PBEsol run on GeSi2O6 (C222), ε_biax = -0.5% in the (001) plane finished: strain energy = 0.337 meV atom⁻¹, average in-plane stress (tensile positive) = -0.575 GPa
PBE run on zinc-blende GaBi (F-43m), at 1 GPa (remark: without LO-TO splitting) finished: ω_max(Γ) = 176 cm^-1
PET-OMAD-S (machine-learned potential) run on ZrW3Si4 (Pmm2), -0.5% uniaxial strain along [010] finished: strain energy = 0.165 meV atom⁻¹, uniaxial stress (+ tensile, − compressive) = -0.007 GPa
PBE run on Sn2Gd2O7 (Fd-3m), ε_biax = -1.5% in the (001) plane finished: magnetization M = 1.27 Bohr magnetons per atom
PET-OMat-S (machine-learned potential) run on CrMnP (P4/nmm) finished: elastic constant C44 = 109.8 GPa
PBE run on FeNdSi (P4/nmm) finished: calculated Eg = 0.00 eV
PBEsol run on Ti2W3CN4 (P3m1), -0.5% biaxial strain in the (0001) plane finished: calculated Eg = 0.00 eV
PBEsol run on AlPt2Ti2P (R3m) (remark: doubtful: it includes the strain energy of another functional's geometry) finished: E_f = -0.88 eV per atom
LDA run on GeSc2Se2Te2 (Imm2), ε_biax = -2% in the (001) plane (remark: doubtful) finished: maximum distance from Te to its first-shell neighbors = 2.937 Å
PBE run on CoFe6 (C2/m), ε_biax = +0.8% in the (001) plane finished: cell length a = 16.46 Å, b-axis length = 4.052 Å, c-axis length = 2.453 Å, crystal density = 8.042 g/cc, avg. NN distance rNN = 2.453 Å, minimum first-shell distance around Fe = 2.453 Å
r2SCAN run on Ti3WO8 (Cmmm) (remark: doubtful) finished: density of states N(E) averaged over approximately EF ± 0.4 eV = 0.381 states/eV per atom, spin polarization P close to the Fermi level = 63.48 %
r2SCAN run on Cd2SSe (Cm), Cm ordered phase, 44% dissimilar pairs finished: average volume per atom = 27.2 Å^3/atom